According to MVS, the (100) surface of BaMg2Si2 in I4/mmm (13.8 Å film) has a work function of 3.11 eV.
According to OFR2, a (101)-oriented film of Zn$_{4}$Cu$_{4}$Ca (thickness: approx. 11 Å, indexing: ordered cell) has a work function of 4.15 eV.
According to LDA, WVTi (100) in P4/nmm (6.2 Å thick) has a work function of 3.37 eV.
At the HSE06 level, Zr$_{2}$B (11$\bar{2}$0) in R3m (4.8 Å thick) (remark: doubtful: the cells may differ in a second way, such as a distortion that only some of them made, so their differences needn't come from the stated change) shows a work function of 3.23 eV.
At the PBEsol level, AuNiSr$_{3}$ (010) in C2/m (8.2 Å thick) shows a work function of 2.51 eV.
According to BEEF-vdW, InPd$_{2}$ (110) in C2/m (7.4 Å thick) has a work function of 4.52 eV.
At the r2SCAN level, CuY$_{2}$Se (100) in Cmcm (11.6 Å thick) shows a work function of 2.80 eV.
At the HISS level, the (100) surface of NiHfAs2 in P4/nmm (5.7 Å film) shows a work function of 4.70 eV.
According to HSE06, the (101) surface of Pt2Ni3Al5 in P4/mmm (11.6 Å film) has a work function of 4.32 eV.
According to r2SCAN, Pt$_{5}$Rh$_{2}$Mo$_{2}$ (100) in C2/m (4.1 Å thick) has a work function of 5.05 eV.
At the r2SCAN level, IrSr$_{2}$Ge (110) in Amm2 (9.5 Å thick) shows a work function of 2.94 eV.
According to HSE06, Ag$_{4}$CoSc$_{5}$ (101) in P4/mmm (9.6 Å thick) has a work function of 3.51 eV.
According to LDA, NiCaGe (100) in P4/nmm (12.4 Å thick) has a work function of 3.52 eV.
At the r2SCAN level, Ga$_{2}$CuBa$_{8}$ (110) in C2/m (10.8 Å thick) shows a work function of 2.25 eV.
At the BEEF-vdW level, a (001)-oriented film of AuPtTi (thickness ≈ 8 Å, indices referred to the ordered cell, Ag substituted for the outermost Au) shows a work function of 4.54 eV.
At the r2SCAN+rVV10 level, the (010) surface of K2BF6 in Cm (7.8 Å film) shows a work function of 7.59 eV.